First-principles data

rev-vdW-DF2 predicts that a nanosheet of orthorhombic Hf2ZrTiN4Br4 (Fmm2, no. 42) (thickness 1 layer) (remark: doubtful) has an ionization energy of 6.7 eV.
HSE06+D3(BJ) predicts that a (11-20)-oriented wurtzite LiCl surface (slab thickness = 5.9 Å) has a theoretical band gap of 7.1 eV. When bulk LiCl (phase not stated) is measured, the band gap is 9.4 eV (minimum gap).
DFT (PBEsol) gives a sheet of GeBiSbTe3Se (remark: doubtful: it includes the strain energy of another functional's geometry) an energy of mixing from GeBiSbTe4 and GeBiSbSe4 as such sheets of 2.338 meV/atom.
DFT (PBEsol) gives trigonal In5GaN6 (P31m, no. 157) a density of 6.839 g/cm³, a mean distance to the nearest neighbour of 2.067 Å, a lattice constant a of 6.024 Å, a lattice constant c of 5.623 Å and a mean distance from In to its 4 nearest neighbours of 2.158 Å.